reaction Ni(iPr-amd)2* → Ni(iPr-amd)* + iPr-amd* on Al/Ni-terminated NiAl(110) precovered with 21.9 Ni per nm², 1.64 nm² cell, iPr-amd: N,N'-diisopropylacetamidinate
functional: rev-vdW-DF2
remark: this method missed its lab check on clean surfaces' barriers; the barrier may be far too high, as the path may not begin at the reactant's lowest pose; the surface itself rearranges; the program warned about an electronic state
Ea from the adsorbed reactant: 0.69 eV
saddle-point energy with respect to the gaseous reactant: -3.89 eV

reaction Rh(hfac)(CO)2* → Rh(CO)2* + hfac* on Rh(211) precovered with 5.6 CO per nm², 1.78 nm² cell, hfac: hexafluoroacetylacetonate
functional: RPBE//rev-vdW-DF2
remark: the barrier may be too high, as the path starts above the reactants' lowest state; DFT didn't follow the whole path; the reactant is unbound in this method, so this means little
Ea from the adsorbed reactant: 1.19 eV

dissociation of adsorbed MoO₂Br₂ into adsorbed MoO₂Br and Br on Br-precovered Mo(321) (6.3 Br atoms per nm²), 1.11 nm² cell
functional: RPBE//rev-vdW-DF2
remark: the layer rearranges into a higher form than its reference, and a lower one may exist; the saddle has no imaginary mode on a rigid slab
Ea from the adsorbed reactant: 0.42 eV

acac ligand detachment from Ru(acac)3* to give Ru(acac)2* + acac* on Ru(0001) with Si preadsorbed at 12.6 × 10¹⁴ atoms/cm², 1.59 nm² cell, acac: acetylacetonate
functional: RPBE//rev-vdW-DF2
remark: the surface itself rearranges; an adsorbed state may be short-lived; the layer has a lower arrangement that the search missed; the search may have missed a lower arrangement of the layer; the path may rise further; only an estimate, as no saddle converged; the reactant is unbound in this method, so this means little
Ea from the adsorbed reactant: 1.71 eV

HF* → F* + H* on C54-TiSi₂(111), Si termination, F precoverage 15.4 nm⁻², 1.36 nm² cell
functional: RPBE//rev-vdW-DF2
remark: the surface itself rearranges; the layer rearranges into a lower form than its reference; the layer has a lower arrangement that the search missed; counts from the reactant's rearranged layer; may include a further rebuilding of the surface
Ea from the adsorbed reactant: 0.95 eV

the reaction Co(tmeda)Cl2* → Co(CH3N(CH3)CH2CHN(CH3)CH3)Cl2* + H* on Si-terminated CoSi2(111), tmeda: tetramethylethylenediamine
functional: optB88-vdW//rev-vdW-DF2
remark: the same calculation in rev-vdW-DF2 missed its lab check; the barrier may be far too high, as the path may not begin at the reactant's lowest pose; only an estimate, as no saddle converged
Ea from the adsorbed reactant: 0.93 eV
saddle-point energy with respect to the gaseous reactant: -1.43 eV

reaction [CH3][N]1[Si]2[N]([CH3])[C]12[CH3]* → cyclo[C(CH3)(NCH3)N(CH3)Si]* on Ni/Si-terminated NiSi(010) (axes b < a < c)
functional: r2SCAN+rVV10//rev-vdW-DF2
remark: the same calculation in rev-vdW-DF2 missed its lab check; further bonds break past the saddle
Ea from the adsorbed reactant: 0.33 eV

IrCl(CO)₃(ads) → IrCl(CO)₂(ads) + CO(ads) on Al-covered Ir(111), initial Al coverage 11.6 atoms nm⁻², 1.03 nm² cell
functional: optB88-vdW//rev-vdW-DF2
remark: the same calculation in rev-vdW-DF2 missed its lab check on clean surfaces' barriers; the surface itself rearranges; an adsorbed state may be short-lived; it may split as it lands; the search may have missed a lower arrangement of the layer; the path may rise further; only an estimate, as no saddle converged; further bonds break past the saddle
Ea from the adsorbed reactant: 2.05 eV

elementary step CHCCHCCF₂* → CCCHCCF₂* + H* on the Al/Cu-terminated θ-CuAl₂(101) surface
functional: RPBE//rev-vdW-DF2
remark: the surface itself rearranges
Ea from the adsorbed reactant: 1.32 eV
saddle-point energy with respect to the gaseous reactant: -0.47 eV

surface reaction CF₂C(OH)CHC(CF₃)OH* → CF₃C(O)CHC(CF₂)OH* + H* over η2-CuAl(001) (Al/Cu termination, b < c < a setting)
functional: r2SCAN+rVV10//rev-vdW-DF2
remark: the same calculation in rev-vdW-DF2 missed its lab check
Ea from the adsorbed reactant: 0.71 eV
saddle-point energy with respect to the gaseous reactant: -1.82 eV

elementary step Al(CH₃)₂Cl* → Al(CH₃)₂* + Cl* on Al₃Sc(111) (Al/Sc termination, Br precoverage 7.7 nm⁻²), 1.16 nm² cell
functional: RPBE//rev-vdW-DF2
remark: the saddle has no imaginary mode on a rigid slab; the saddle is mainly another motion than the bond's breaking; the reactant is unbound in this method, so this means little
Ea from the adsorbed reactant: 1.64 eV

dissociation of adsorbed MoCl₄ into MoCl₃* and Cl* on Si-terminated Mo₃Si(110) bearing 7.4 CH₃ per nm², 1.35 nm² cell
functional: optB88-vdW//rev-vdW-DF2
remark: the same calculation in rev-vdW-DF2 missed its lab check on clean surfaces' barriers; the layer has a lower arrangement that the search missed; the layer rearranges into a higher form than its reference, and a lower one may exist
Ea from the adsorbed reactant: 1.46 eV
saddle-point energy with respect to the gaseous reactant: 0.98 eV

the reaction CH3CHCH2* → CH2CHCH2* + H* on Al-terminated Ni2Al3(10-11)
functional: RPBE//rev-vdW-DF2
Ea from the adsorbed reactant: 1.13 eV
saddle-point energy with respect to the gaseous reactant: 0.19 eV

CCHC(CC)CC* → CCHCCC* + C2* on Al/Ru-terminated RuAl(110)
functional: rev-vdW-DF2
remark: this method missed its lab check
Ea from the adsorbed reactant: 1.18 eV